DFT results

r²SCAN run on Y₃ZrN₄ (space group Cmmm, orthorhombic), (110) surface plane, top layer half a plane of Y, then 2 N finished: work function = 3.31 eV
r²SCAN run on MgPd₂Cu (space group Fm3̄m, cubic), (111) surface plane, top layer half a plane of Mg, then Pd finished: work function = 3.74 eV
r²SCAN run on MgAlSi (space group Pnma, orthorhombic), (100) surface plane, top layer Mg, then Al finished: work function = 3.25 eV
r²SCAN run on CaPdPtGe₂ (space group P4/nmm, tetragonal), (101) surface plane, top layer PdGe, then PtGe finished: work function = 4.77 eV
r²SCAN run on La2Rh2Ga (space group Cmce), (010) surface, ending in La over Rh finished: work function = 2.25 eV
r²SCAN run on FeTa₃S₆ (space group P6₃22, hexagonal), (101̄0) surface plane, top layer half a plane of Ta₂S₄, then FeTa₂S₄ finished: work function = 4.41 eV
r²SCAN run on Sc6Ru7Al16 (space group Fm-3m), (110) surface, ending in half a plane of Al over 2 Sc finished: work function = 4.10 eV
r²SCAN run on Mg₃Ta₂Al₁₈ (space group Fd3̄m, cubic), (100) surface plane, top layer Mg (out of MgAl₄), then 4 Al finished: work function = 4.20 eV